## ZnLuAlSeTe3 (space group P1)
PBEsol results
hole eff. mass (directional harmonic avg.): 0.759 m_0

## MgP2O6 (space group P-31m)
PBEsol+D3(BJ) results
remark: doubtful: it includes the strain energy of another functional's geometry
formation energy: -2.36 eV/atom

## Pb5S2SeTe2 (space group I4mm)
PBEsol results
remark: without LO-TO splitting
maximum zone-center phonon frequency (no LO-TO splitting): 214 1/cm

## BeO (space group P4_2/mnm), (001) in-plane biaxial strain of -1%
PBE0@PBE results
theoretical E_g^dir: 9.937 eV
observed: unstrained BeO (P63mc): band gap 10.5 eV (300 K, average over anisotropy)

## ZnSnO3 (space group Amm2)
HSE06 results
remark: doubtful
hole eff. mass (directional harmonic avg.): 1.450 m_0

## Ta2Si (space group I4/mcm), +1.6% uniaxial strain along [100]
PET-MAD-S 1.6 (machine-learned potential) results
cell volume per atom: 16.1 A^3/atom

## NbSnS2Se2 (space group P-3m1)
r²SCAN-L results
theoretical E_g: 0.00 eV

## C4Br4S3 (space group P-1), (010) in-plane biaxial strain of +0.75%
r²SCAN+D3(BJ) results
remark: doubtful
hole eff. mass (directional harmonic avg.): 2.797 m_0

## Zr2AuAl3 (space group R-3m)
HSE06 results
theoretical E_g: 0.00 eV

## Nb4ZrC4 (space group I4/m)
r²SCAN-L results
density of states within about 0.2 eV of the Fermi energy: 0.469 states/eV per atom

## InAlTeO2 (space group Cm)
rVV10 results
volumetric mass density: 5.137 g/cm³
average nearest-neighbour interatomic distance: 2.042 Å
lattice parameter a: 17.25 Å
unit-cell parameter b: 3.611 Å
c-axis length: 6.734 Å
lattice parameter β (conventional cell): 111.7 deg

## Hf3Sc3Rh4In6 (space group Amm2)
GAM results
density of states within about 0.4 eV of the Fermi energy: 0.611 states/eV per atom

## C31H27NO (space group P1), (100) in-plane biaxial strain of +1.2%
CHGNet 0.3.0+D3(BJ) (machine-learned potential) results
strain energy E_s: 0.059 meV per atom
average of the two in-plane principal stresses (tension taken as positive): 0.084 GPa

## SrV2O5 (space group Pmmn)
r2SCAN results
remark: doubtful
hole eff. mass (directional harmonic avg.): 7.849 m_0

## Fe5Pt4Ni (space group Pmmm), (001) in-plane biaxial strain of +3.6%
PBEsol results
lattice parameter a: 2.759 Å
unit-cell parameter b: 3.808 Å
c-axis length: 12.98 Å
volumetric mass density: 13.61 g/cm³
average nearest-neighbour interatomic distance: 2.554 Å
shortest Ni nearest-neighbour distance: 2.495 Å

## TiSnTeS3, nanosheet, fixed ZrSnTeS3 cell
r2SCAN results
remark: doubtful
workfunction: 5.94 eV

## Fe6GaTl (space group P4/mmm), biaxially strained by +1.5% in the (001) plane, cell otherwise fixed
r2SCAN results
density of states within about 0.2 eV of the Fermi energy: 0.597 states/eV per atom
spin polarisation near the Fermi level: -40.43 %
maximum local spin moment: 2.792 Bohr magnetons
μ_orb of the most magnetic element: 0.064 Bohr magnetons
strain energy E_s: 5.129 meV per atom
average of the two in-plane principal stresses (tension taken as positive): 3.704 GPa

## Ti3Rh6Fe2Ir (space group C2/m)
r2SCAN results
remark: doubtful
formation energy: -0.60 eV/atom

## layered perovskite Sr2RuO4 (space group I4/mmm)
LDA results
density of states within about 0.2 eV of the Fermi energy: 0.491 states/eV per atom

## Co2Ga2Se5 (space group P-3m1), at p = 1.5 GPa
HISS results
theoretical E_g: 0.00 eV

## CsRbLi2SSe (space group Amm2)
PET-MAD-S 1.6+D3(BJ) (machine-learned potential) results
remark: without LO-TO splitting
maximum zone-center phonon frequency (no LO-TO splitting): 666 1/cm

## Pb2RuTaO6 (space group P4/mmm)
TPSS results
density of states within about 0.2 eV of the Fermi energy: 0.244 states/eV per atom
spin polarisation near the Fermi level: -75.10 %
maximum local spin moment: 0.763 Bohr magnetons

## Co2Au10InSn3 (space group Cm), without spin polarization
HSE06 results
remark: doubtful: it relaxed to a cell whose proportions differ from the given one's by over 8%
cell volume per atom: 18.0 A^3/atom

## TaCu5Au4 (space group C2/m)
AM05 results
density of states within about 0.2 eV of the Fermi energy: 0.307 states/eV per atom

## Fe2Mn (space group Immm)
MEAM (force field) results
remark: not the ground state
B_0: 148 GPa

## Cs2MgSnSe4 (space group I-42m)
r2SCAN results
B_0: 21 GPa

## FeRh2Ge (space group I4/mmm), parallel spins
PBEsol+SOC results
density of states within about 0.4 eV of the Fermi energy: 0.817 states/eV per atom
maximum local spin moment: 2.946 Bohr magnetons
maximum absolute m_orb over all atomic sites: 0.072 Bohr magnetons

## Zn3P2O8 (space group P-1), uniaxially strained by -2.25% along [010]
evGW0@PBEsol results
remark: doubtful: the pseudopotential, basis or grid may have caused an error
theoretical E_g^dir: 6.459 eV

## Ti7In4 (space group R-3m)
BEEF-vdW results
theoretical E_g: 0.00 eV

## A15 Ti3Ir
WC results
remark: doubtful: the cells may differ in a second way, such as a distortion that only some of them made, so their differences needn't come from the stated change
density of states within about 0.2 eV of the Fermi energy: 1.386 states/eV per atom

## In5Ga3Te4Se4 (space group P3m1), at p = 2 GPa
vdW-DF-C09 results
theoretical E_g: 0.00 eV

## La3In4Ge2 (space group C2/m), (001) in-plane biaxial strain of -1.5%
HSE06 results
theoretical E_g: 0.00 eV